Within PBEsol, copper thiogallate (space group Amm2, orthorhombic) is found to have an energy relative to the I$\bar{4}$2d ordering of 89.33 meV atom⁻¹.
lithium gallium diselenide (space group Cm, monoclinic) was studied in optB86b-vdW (remark: doubtful: it includes the strain energy of another functional's geometry), where its energy relative to the I$\bar{4}$2d ordering equals 102.0 meV atom⁻¹.
Within HSE06, cadmium germanium diarsenide (space group Aem2, orthorhombic) (remark: doubtful: it includes the strain energy of another functional's geometry) is found to have an energy relative to the I$\bar{4}$2d ordering of 37.94 meV atom⁻¹.
Within HSE06, zinc silicon diphosphide (space group Ama2, orthorhombic) (remark: doubtful: it includes the strain energy of another functional's geometry) is found to have an energy relative to the I$\bar{4}$2d ordering of 77.06 meV atom⁻¹.